Formula & Case & Theory & Remark & Adsorption energy (negative if bound) [eV] \\
\hline
Ir(EtCp)(chd) adsorbed on Ir(211) precovered with 7.7 NH per nm² & 1.82 nm² cell, chd: 1,3-cyclohexadiene & RPBE//rev-vdW-DF2 & the same calculation in rev-vdW-DF2 missed its lab check on clean surfaces; an adsorbate's ring lies on the surface, and has nearly left its metal & 2.04 \\